DFT results

When tetragonal Nb$_2$Te (niobium telluride) [#129] is calculated with r²SCAN+rVV10, the elongation of the equilibrium shape is 1, the flatness of the equilibrium shape is 4.43, the share of the equilibrium shape on its main form of face is 69 %, the mean surface energy of the equilibrium shape is 0.56 J/m², the formation energy of a 5 nm particle is -0.208 eV per atom and the sphericity of the equilibrium shape is 0.66.
We ran r2SCAN on KNaLaTaO5 [P4/nmm] and found that its elongation of the equilibrium shape is 1, its flatness of the equilibrium shape is 1.121, its share of the equilibrium shape on its main form of face is 61 %, its mean surface energy of the equilibrium shape is 0.66 J/m², its formation energy of a 5 nm particle is -2.913 eV per atom and its sphericity of the equilibrium shape is 0.93.
When monoclinic Sc$_2$Ti$_2$N$_3$ (scandium titanium nitride) [#12] is calculated with r2SCAN, the elongation of the equilibrium shape is 1.18, the flatness of the equilibrium shape is 1.01, the share of the equilibrium shape on its main form of face is 69 %, the mean surface energy of the equilibrium shape is 1.636 J/m², the formation energy of a 5 nm particle is -1.650 eV per atom and the sphericity of the equilibrium shape is 0.82.
We ran r2SCAN on tetragonal HfCo$_2$Si$_2$ (hafnium cobalt silicide) [#139] and found that its elongation of the equilibrium shape is 1, its flatness of the equilibrium shape is 1.291, its share of the equilibrium shape on its main form of face is 42 %, its mean surface energy of the equilibrium shape is 2.31 J/m², its formation energy of a 5 nm particle is -0.448 eV per atom and its sphericity of the equilibrium shape is 0.94.
When triclinic Ag$_3$Hf$_2$F$_{14}$ (silver hafnium fluoride) [#2] is calculated with r2SCAN, the elongation of the equilibrium shape is 1.14, the flatness of the equilibrium shape is 1.21, the share of the equilibrium shape on its main form of face is 23 %, the mean surface energy of the equilibrium shape is 0.43 J/m², the formation energy of a 5 nm particle is -2.695 eV per atom and the sphericity of the equilibrium shape is 0.877.
When Gd5Ru2O12 [C2/m] is calculated with r2SCAN, the elongation of the equilibrium shape is 1.19, the flatness of the equilibrium shape is 1.14, the share of the equilibrium shape on its main form of face is 51 %, the mean surface energy of the equilibrium shape is 1.18 J/m², the formation energy of a 5 nm particle is -2.791 eV per atom and the sphericity of the equilibrium shape is 0.87.
When tetragonal Ga$_4$SnSb$_2$Te [#121] is calculated with r²SCAN+rVV10, the elongation of the equilibrium shape is 1.027, the flatness of the equilibrium shape is 1, the share of the equilibrium shape on its main form of face is 34 %, the mean surface energy of the equilibrium shape is 0.69 J/m², the formation energy of a 5 nm particle is -0.030 eV per atom and the sphericity of the equilibrium shape is 0.96.
When AgAsS [Pnma] is calculated with r²SCAN+rVV10, the elongation of the equilibrium shape is 1.11, the flatness of the equilibrium shape is 1.04, the share of the equilibrium shape on its main form of face is 23 %, the mean surface energy of the equilibrium shape is 0.504 J/m² and the formation energy of a 5 nm particle is -0.007 eV per atom.
When SrAc2Bi9 [P4/mmm] is calculated with r²SCAN+rVV10, the elongation of the equilibrium shape is 1.01, the flatness of the equilibrium shape is 1, the share of the equilibrium shape on its main form of face is 39 %, the mean surface energy of the equilibrium shape is 0.634 J/m², the formation energy of a 5 nm particle is -0.434 eV per atom and the sphericity of the equilibrium shape is 0.95.
We ran r2SCAN on rhombohedral Hf$_4$CN$_3$ [#166] and found that its elongation of the equilibrium shape is 1, its flatness of the equilibrium shape is 1.014, its mean surface energy of the equilibrium shape is 1.78 J/m², its formation energy of a 5 nm particle is -1.531 eV per atom and its sphericity of the equilibrium shape is 0.83.
We ran r²SCAN+D4 on monoclinic HgC$_4$N$_2$H$_4$Br$_2$ [#12] and found that its elongation of the equilibrium shape is 1.04, its flatness of the equilibrium shape is 1.463, its share of the equilibrium shape on its main form of face is 34 %, its mean surface energy of the equilibrium shape is 0.17 J/m², its formation energy of a 5 nm particle is -0.085 eV per atom and its sphericity of the equilibrium shape is 0.89.
When tetragonal CaNi$_2$Ge$_2$ (calcium nickel germanide) [#139] is calculated with r2SCAN, the elongation of the equilibrium shape is 1, the flatness of the equilibrium shape is 1.32, the mean surface energy of the equilibrium shape is 1.14 J/m², the formation energy of a 5 nm particle is -0.407 eV per atom and the sphericity of the equilibrium shape is 0.92.
When monoclinic FeCoSn$_2$ intermetallic [#10] is calculated with r2SCAN, the elongation of the equilibrium shape is 1.04, the flatness of the equilibrium shape is 1.041, the share of the equilibrium shape on its main form of face is 22 %, the mean surface energy of the equilibrium shape is 1.09 J/m², the formation energy of a 5 nm particle is 0.223 eV per atom and the sphericity of the equilibrium shape is 0.93.
In experiments on Ta (Im-3m), the mean surface energy is 2.8 J/m² (bcc). We ran r2SCAN on α-tantalum and found that its elongation of the equilibrium shape is 1, its flatness of the equilibrium shape is 1, its share of the equilibrium shape on its main form of face is 55 %, its mean surface energy of the equilibrium shape is 2.66 J/m², its formation energy of a 5 nm particle is 0.372 eV per atom and its sphericity of the equilibrium shape is 0.97.
When Ge2As2Se5 [P-3m1] is calculated with r²SCAN+rVV10, the elongation of the equilibrium shape is 1, the flatness of the equilibrium shape is 1.78, the share of the equilibrium shape on its main form of face is 40 %, the mean surface energy of the equilibrium shape is 0.258 J/m², the formation energy of a 5 nm particle is -0.079 eV per atom and the sphericity of the equilibrium shape is 0.88.
When orthorhombic Zr$_3$AlO (zirconium aluminum oxide) [#63] is calculated with r2SCAN, the elongation of the equilibrium shape is 1.08, the flatness of the equilibrium shape is 1.08, the share of the equilibrium shape on its main form of face is 26.2 %, the mean surface energy of the equilibrium shape is 1.77 J/m², the formation energy of a 5 nm particle is -1.175 eV per atom and the sphericity of the equilibrium shape is 0.95.